Simulation summary

Compound  Space group  Functional  Ta–neighbour distance averaged over the 3 closest atoms [Å]
TaNbC (tantalum niobium carbide)  Pmc2_1  DFT-r2SCAN  2.185